Calculated properties

crystal & space group & system & functional & average electron effective mass [m0] \\
\hline
rhombohedral SnZrO$_{3}$ & R$\bar{3}$ & 2D sheet, 2L & TASK & 1.91 \\
Rb2PbGe2Se4 & C2/m & - & r2SCAN meta-GGA & 0.32 \\
rhombohedral Cd$_{4}$ZnSeTe$_{4}$ & R3m & - & DFT-LDA & 0.04 \\
monoclinic RbBr$_{2}$Cl & Cm & - & DFT (PBEsol) & 0.77 \\